TASK run on Ga dangling bond (backed by three N) with Si in place of the Ga near the interface of Al2SiO5 on GaN(0001), 0.8 Å inside GaN from interface 1, Al2SiO5/GaN on the (0001) Ga face (remark: one site in one model; the same calculation in HSE06 missed its lab check) finished: transition level above valence band of GaN (+2/+1) = 1.49 eV, transition level above valence band of GaN (+1/0) = 2.47 eV
RPBE run on bcc W, migration of the H interstitial, path: the lowest for long-range travel finished: migration barrier = 0.20 eV
r²SCAN run on heavily yttrium-doped ZnO (P63mc, 6.25% of the zinc replaced, 2.6×10²¹ dopant atoms/cm³), periodic charge-neutral doping, pristine r2SCAN lattice constants, SOC not included (remark: not checked against measurements) finished: Fermi level above the conduction band edge (undoped host with as many electrons in jellium) = 1.785 eV
optB88-vdW//r2SCAN+rVV10 run on bare TiN(100), reaction ethanedithiol → C2H5S2* + H* (by S-H scission, on the surface's metal atoms; ethanedithiol = 1,2-ethanedithiol), 1.16 nm² cell (remark: not checked against measurements) finished: reaction energy (from the separated reactants to the adsorbed products) = -1.54 eV
r2SCAN+rVV10//PBE0-D3(BJ) run on gas-phase reaction W((CH3)3CN)2(N(CH3)2)2 → W((CH3)3CN)2(CH3NCH2) + HN(CH3)2 (remark: not checked against measurements; a species has a lower, rearranged form) finished: reaction enthalpy at 298 K = 270.7 kJ/mol
HSE06-D3(BJ)//r2SCAN+rVV10 run on native copper oxide modeled as Cu2O(100) with 5.6 bridging OH nm⁻², reaction [C4H10O3P]* + Ru(tmm)(CO)3 → [C4H10O3P]Ru(tmm)(CO)2* + CO (Ru(tmm)(CO)3 = tricarbonyl(trimethylenemethane)ruthenium) at a full inhibitor layer of butylphosphonic acid (bound by BuPO3H2 + OH* → PC4H10O3* + H2O; 5.6 per nm²), surface cell area 1.43 nm² (remark: not checked against measurements; from a constrained structure, not a true saddle) finished: transition-state energy (relative to the separated reactants) = 7.00 eV, activation barrier (from the adsorbed state) = 7.38 eV
scalar-relativistic MP2 run on an isolated pair of neutral Kr and Pt atoms, lowest electronic state found, relative to the separate atoms (remark: not checked against measurements) finished: interaction energy (0.5 Å apart) = 3303.0 eV, interaction energy (0.6 Å apart) = 1748.4 eV, interaction energy (0.7 Å apart) = 1004.9 eV, interaction energy (0.8 Å apart) = 607.0 eV, interaction energy (0.9 Å apart) = 372.4 eV, interaction energy (1 Å apart) = 229.7 eV
LAK on r2SCAN geometries run on amorphous InGaZnO4 (cooled at 3 K/ps), O atom (bonded to 2 Ga and 1 Zn; 3.21 Å from the defect) at an O vacancy holding one H (charge +1; as H on metal; the missing O was bonded to 1 Ga and 2 Zn; nearest metals Ga at 1.5 Å, Zn at 2.0 Å, Zn at 2.6 Å, Ga at 2.9 Å and Ga at 2.9 Å) (remark: such values missed their lab check; a learned potential made the glass; includes a lasting rearrangement of the glass; the sign means little, as η is near 1) finished: quadrupole coupling C_Q of ¹⁷O = -4.52 MHz
PBEsol + Boltzmann transport with a constant relaxation time run on LaOs2 (space group P63/mmc), r2SCAN structure (remark: the same calculation in r2SCAN missed its lab check on Hall coefficients for a constant mean free path; a component's sign depends on the scattering that is assumed) finished: ordinary weak-field Hall coefficient at 295 K (negative if electron-like) (field along a) = 0.644 ×10⁻¹⁰ m³/C, ordinary weak-field Hall coefficient at 295 K (negative if electron-like) (field along c) = -3.27 ×10⁻¹⁰ m³/C, ordinary weak-field Hall coefficient at 295 K (negative if electron-like) (averaged over directions) = -0.660 ×10⁻¹⁰ m³/C
HSE06 + one-dimensional multiphonon theory run on diamond cubic Si (space group Fd-3m), C on Si's site next to a vacancy of Si, net spin 1 μB at charge -1 and 0 μB at charge -2 (remark: the spin is unsure; such values missed their lab check badly, and real capture can be far faster) finished: direct multiphonon capture cross-section at 300 K (electron capture at charge -1) = 1.3e-16 cm², direct multiphonon capture cross-section at 150 K (electron capture at charge -1) = 1.4e-17 cm², direct multiphonon capture cross-section at 450 K (electron capture at charge -1) = 2.6e-16 cm², direct multiphonon capture coefficient at 300 K (electron capture at charge -1) = 2.6e-09 cm³/s, activation energy of the capture cross-section near 300 K (electron capture at charge -1) = 0.06 eV
r2SCAN ΔSCF on r2SCAN+rVV10 geometries run on amorphous SiO2 with 4.1 F per nm², N atom (bonded to H and 2 C; donating an H bond to F) of intact adsorbed imidazole, coverage 0.69 per nm² (remark: not checked against measurements; one small patch, and a learned potential made the glass; the surface is metastable, as it has a lower form) finished: core-level N 1s binding-energy shift (relative to N bonded to H and 2 C in gaseous imidazole) = 1.09 eV, initial-state part of the N 1s shift (relative to N bonded to H and 2 C in gaseous imidazole) = 2.03 eV, final-state (screening) part of the N 1s shift (relative to N bonded to H and 2 C in gaseous imidazole) = -0.94 eV
harmonic transition-state theory on RPBE//rev-vdW-DF2 run on reaction Al(acac)Cl2* → AlCl2* + acac* on Al-terminated θ-CuAl2(001), acac: acetylacetonate (remark: DFT didn't follow the whole path) finished: log10 of the reaction probability per collision from the gas (300 °C) = -11.4
HSE06 run on Sc-doped wurtzite GaN with Sc on 66.7% of cation sites, stress-free, Sc32Ga16N48 SQS supercell, one configuration (remark: not checked against measurements) finished: static permittivity perpendicular to c (at fixed strain) = 11.54, static permittivity along c (at fixed strain) = 35.68
LAK on r2SCAN geometries run on a-InGaZnO (In:Ga:Zn = 1:1:2), Ga atom (neighbours O at 1.83, 1.84, 1.87 and 1.95 Å; nearest metal Zn at 2.81 Å; 4.54 Å from the defect) at an O vacancy (charge +1; the missing O was bonded to 1 In, 1 Ga and 2 Zn; nearest metals Ga at 1.9 Å, Zn at 1.9 Å, In at 2.1 Å, Zn at 2.4 Å and In at 3.3 Å) (remark: a learned potential made the glass; it may ionize in a larger cell; this form is never the stable one in HSE06) finished: net s spin on the atom (in its PAW sphere) = 0.005 electrons, net p spin on the atom (in its PAW sphere) = 0.004 electrons, net d spin on the atom (in its PAW sphere) = 0.000 electrons
transition-state theory on rev-vdW-DF2//r2SCAN+rVV10 run on amorphous Si3N4 surface with 4.3 NH2 nm⁻² and 4.3 NH nm⁻², reaction [C4H10O3Si]H* + HfCl4 → [C4H10O3Si]HfCl3* + HCl at a full inhibitor layer of butyltrihydroxysilane (bound by Si(nBu)(OH)3 + NH2* → SiC4H11O3* + NH3; 3.4 per nm²), cell footprint 1.16 nm², gas pressure set to 10 Pa (remark: not checked against measurements; from a constrained structure, not a true saddle; its edge-sharing tetrahedra may be unusually reactive; one patch of a glass that a learned potential made; the slab has a lower form; the top may be a constrained point on the way into the layer; with estimated vibrations) finished: Arrhenius activation energy of the reaction from the adsorbed state (250 °C) = 0.44 eV, log10 of the rate constant of the reaction from the adsorbed state in s⁻¹ (250 °C) = 10.1, log10 of the reaction probability per collision (250 °C) = -2.9
r2SCAN with semicore states run on a-InZnO (In:Zn = 5:1), In atom (bonded to 6 O at 2.07 to 2.33 Å), quenched, defect-free, sample ID 1 (remark: such values missed their lab check, which had only other elements; a learned potential made the glass) finished: quadrupole coupling C_Q of ¹¹⁵In = 353 MHz
r2SCAN+rVV10 run on polar orthorhombic (Pca21) ZrO2 with Y on 12.5% of the cation sites and compensating vacancies on 3.12% of the O sites, (111) epitaxial film, +2% biaxial strain, alloy modeled by one Zr28Y4O62 SQS (remark: not checked against measurements; the polar phase is strongly distorted; a more distorted form of the stress-free polar phase is lower; linear only in small fields) finished: mean static permittivity (at fixed strain) = 35.5, static permittivity normal to the film (at fixed strain) = 35.2, static permittivity along the long axis a (at fixed strain) = 22.2, static permittivity along b (at fixed strain) = 29.8, static permittivity along the polar axis c (at fixed strain) = 54.6
ωB97M-V//ωB97X-D3(BJ) run on dissociative electron ionisation of an isolated MnI(CO)2 molecule into Mn(CO)2⁺, atomic iodine and 2 outgoing electrons (remark: not checked against measurements) finished: thermochemical threshold energy at 0 K = 9.39 eV
CCSD(T)//ωB97X-D3(BJ) run on H-atom loss on electron ionization of gaseous CHF=CH (products: CHFC⁺ + H + 2 e⁻), parent molecule: 2-fluorovinyl radical (remark: not checked against measurements) finished: thermochemical threshold energy at 0 K = 15.08 eV
DD-PBE0 on HSE06 geometries run on 3C-SiC (space group F-43m), O on C's site next to a vacancy of Si, 3C polytype, charge +1, spin 3/2, about C3v symmetry, nucleus: Si with 4 C at 1.84 to 1.89 Å, 1.84 Å from the atom with the most spin, mean of 6 alike (remark: a state with opposed spins is lower; not HSE06's ground state) finished: net spin on the atom (in its Voronoi cell) = 0.012 electrons
r²SCAN run on a-InGaZnO (In:Ga:Zn = 5:1:3), In atom (bonded to 6 O; 2.84 Å from the defect) at an O vacancy holding two H (charge +2; as one H on metal and a hydroxyl; the missing O was bonded to 3 In and 1 Zn; nearest metals In at 2.1 Å, In at 2.1 Å, In at 2.6 Å, Zn at 2.7 Å and In at 3.6 Å) (remark: not checked against measurements; a learned potential made the glass; includes a lasting rearrangement of the glass; without the cell's charged background, about 0.2 eV higher per unit of positive charge; with the core hole its sign may differ) finished: initial-state In 1s binding-energy shift (relative to its element's mean in the defect-free film) = -0.02 eV, initial-state In 1s binding-energy shift (relative to the same atom without the defect) = 0.21 eV
transition-state theory on r2SCAN+rVV10 run on bare Cu(111), reaction TaCl5 → TaCl4* + Cl* at a full inhibitor layer of aniline (bound by aniline → C6H6N* + ½ H2; 5.4 per nm²), less one molecule per cell,, 1.48 nm² cell, gas at 10 Pa (remark: not checked against measurements; from a constrained structure, not a true saddle; the top may be a constrained point on the way into the layer; with estimated vibrations) finished: log10 of the prefactor of the reaction from the adsorbed state in s⁻¹ (400 °C) = 12.8, log10 of the rate constant of the reaction from the adsorbed state in s⁻¹ (400 °C) = -0.4
ωB97M-V//ωB97X-D3(BJ) run on gaseous SnF4(CO), name: carbonyltetrafluorotin (remark: not checked against measurements; probably too low, as the hole spreads too widely) finished: vertical ionization energy = 14.35 eV
r2SCAN+rVV10 run on initially clean InP(110) after adsorption of 4.1 F atoms per nm², 1.47 nm² supercell (remark: a rebuilt layer, which a real surface needn't reach; from a provisional projection) finished: mean ICOHP of the intact back bonds to P before the modification (surface In bonded to 2 F of the added atoms) = -4.53 eV, mean ICOHP of the intact back bonds to P after the modification (surface In bonded to 2 F of the added atoms) = -4.69 eV